First-principles data

When monoclinic MnNbVSe4 (space group #8) is calculated with DFT-r2SCAN, the largest spin moment within a sphere is 4.21 μB.
We ran r²SCAN+rVV10 on monoclinic C8H10N2O2 (space group #4) and found that its calculated least direct gap is 4.15 eV.
When CaPtInGa (space group C2/m) is calculated with DFT-r2SCAN, the states at the Fermi level is 0.39 per eV per atom.
We ran r²SCAN+rVV10 on orthorhombic Rb2LiVSe4 (space group #70) and found that its hole mass (along a) is 0.97 m_e and its hole mass (along b) is 1.2 m_e.
We ran DFT-r2SCAN on tetragonal Fe4Zn (space group #87) and found that its volume is 12 Å³ per atom.
When orthorhombic BiCuS3 (space group #62) is calculated with DFT-r2SCAN, the energy of formation is -0.2 eV per atom.
We ran DFT-r2SCAN on orthorhombic Cs2PO3F (space group #62) and found that its electron density of states mass is 0.46 m_e, its effective density of conduction states at 300 K is 7.7e+18 per cm³, its distance to the next conduction band is 1.00 eV, its hole mass is 13 m_e, its hole density of states mass is 11 m_e and its effective density of valence states at 300 K is 8.9e+20 per cm³.
We ran DFT-r2SCAN on Y2RuPt3Si4 (space group P-4m2) and found that its energy of formation is -1.2 eV per atom.
We ran DFT-HSE06 on monoclinic C8H9F2N3O4 (space group #4) and found that its calculated band gap is 4.5 eV.
When triclinic C9H9BrN2O4 (space group #2) is calculated with r²SCAN+rVV10, the elastic constant (C45) is -1.4 GPa, the elastic constant (C46) is 0.3 GPa and the elastic constant (C56) is -1.7 GPa.
When orthorhombic CaYb2O4 (space group #62) is calculated with DFT-r2SCAN, the effective density of valence states at 300 K is 1e+20 per cm³, the distance to the next valence band of its spin is 0.00 eV and the distance to the valence top of the other spin is 0.49 eV.
We ran DFT-HSE06 on orthorhombic RbCuCdF6 (space group #74) and found that its calculated band gap is 3.4 eV.
We ran r²SCAN+rVV10 on orthorhombic CaSn2S5 (space group #59) and found that its energy of formation is -0.9 eV per atom.
When monoclinic LaPd2Sn2 (space group #12) is calculated with DFT-r2SCAN, the mean Bader basin volume (La) is 23.9 Å³, the mean Bader basin volume (Pd) is 21.9 Å³ and the mean Bader basin volume (Sn) is 23.9 Å³.
When tetragonal SrLaSe2F (space group #129) is calculated with r²SCAN+rVV10, the electron mass (in the ab plane) is 0.30 m_e.
We ran r²SCAN+rVV10 on monoclinic Ca6AuN (space group #12) and found that its plasma frequency is 2.58 eV, its rms Fermi velocity is 3.56 ×10⁵ m/s, its resistivity times mean free path is 27.9 ×10⁻¹⁶ Ω m², its lowest plasma frequency is 2.30 eV, its highest plasma frequency is 2.92 eV and its resistivity times mean free path along best axis is 21.9 ×10⁻¹⁶ Ω m².